{"compound": "Al8 Fe4 Gd1", "space_group": "I4/mmm, no. 139", "method": "r²SCAN", "local magnetic moment on Gd [μB]": 7.19, "local magnetic moment on Fe [μB]": -2.03}
{"compound": "C₁₂H₈Br₂O₄S₂", "space_group": "C2/c, no. 15", "method": "r2SCAN+rVV10", "average atomic basin volume of carbon from Bader analysis [Å3]": 8.5, "average atomic basin volume of hydrogen from Bader analysis [Å3]": 6.6, "average atomic basin volume of oxygen from Bader analysis [Å3]": 14.3, "average atomic basin volume of sulfur from Bader analysis [Å3]": 24.0, "average atomic basin volume of bromine from Bader analysis [Å3]": 32.9}
{"compound": "Ag1 Cu2 Ga1 Sc4", "space_group": "R3̄m, no. 166", "method": "r²SCAN", "ΔH_f [eV atom⁻¹]": -0.4}
{"compound": "C₁₂H₁₆Cl₂N₄O₅", "space_group": "P1̄, no. 2", "method": "r2SCAN+rVV10", "shortest H–O bond length [angstrom]": 0.98, "shortest H–N bond length [angstrom]": 1.01, "shortest C–H bond length [angstrom]": 1.08, "shortest C–O bond length [angstrom]": 1.22, "shortest C–N bond length [angstrom]": 1.32, "C–C nearest-neighbor distance [angstrom]": 1.37}